Task: estimate the PBE+D3(BJ) result for CaBaH₄ (P-6m2).
Answer: effective mass of electrons 0.45 mₑ

Q: What does MACE-MPA-0 (machine-learned potential) give for CoAgSn8 (C222)?
A: The average volume per atom is 24.4 Å³ per atom.

Task: estimate the DFT-r2SCAN result for In₂Al₂NSb₃ (R3m).
Answer: average volume per atom 27.1 Å³ per atom

Task: estimate the DFT-PBE result for Ga₃Al₂N₂As₃ (R3m) (ε_[0001] = -1.5%, uniaxial).
Answer: electronic density of states near the Fermi level (within about 0.2 eV) 0.082 states/eV per atom, elastic strain energy 2.149 meV atom⁻¹ and uniaxial stress (tension positive) -2.469 GPa

Task: estimate the vdW-DF-C09 result for NiBr₂ (R-3m) (+2.4% (0001) biaxial strain) (remark: doubtful: differences from other cells or methods may come from unequal k-meshes, smearings or other settings).
Answer: lowest zone-center optical phonon frequency (negative if imaginary) 110.2 cm⁻¹

Task: estimate the DFT-HSE06 result for a sheet of CaSnF₂I₂ (remark: doubtful: the step to a band edge, which was taken from another method's bands, may not hold here).
Answer: ionization potential 6.57 eV

Q: What does DFT-PBE give for Zn₂SSe (R-3m)?
A: The density is 5.578 g/cm³, the mean NN distance is 2.599 Å, the cell parameter a is 3.695 Å, the c-axis lattice parameter is 18.27 Å and the average distance from the Zn site to its 6 nearest neighbors is 2.621 Å.

Task: estimate the DFT (LDA) result for SiGe (Ama2) (+1.6% uniaxial strain along [100]).
Answer: lowest zone-center optical phonon frequency (negative if imaginary) 66.72 cm⁻¹

Task: estimate the PET-OMat-S+D3(BJ) (machine-learned potential) result for Sc₂AlN₃ (I4/mmm) (-1.2% (110) biaxial strain).
Answer: lowest zone-center optical phonon frequency (negative if imaginary) 26.67 cm⁻¹

Task: estimate the PBEsol+D3 result for In₂NAs (P-4m2).
Answer: lowest zone-center optical phonon frequency (negative if imaginary) 58.72 cm⁻¹

Q: What does DFT-PBEsol give for HfNiSi (F-43m) (remark: doubtful)?
A: The B_0 is 168 GPa.

Task: estimate the DFT (LDA) result for Zr3N4 (I-43d) (remark: doubtful: it includes the strain energy of another functional's geometry).
Answer: E_form -1.62 eV atom⁻¹

Q: What does WC give for GeBi₂Se₂Te₂ (R-3m)?
A: The calculated electronic band gap is 0.00 eV.

Task: estimate the DFT-PBE result for Li₂CuGe (F-43m).
Answer: density 4.631 g/cm³, mean NN distance 2.595 Å, cell parameter a 5.993 Å and average distance from the Cu site to its 8 nearest neighbors 2.595 Å

Task: estimate the vdW-DF-cx result for S (P3₁21).
Answer: lowest zone-center optical phonon frequency (negative if imaginary) 138.1 cm⁻¹

Q: What does DFT-PBEsol give for ScBP₂ (P-3m1) (P = 5 GPa)?
A: The average volume per atom is 14.1 Å³ per atom.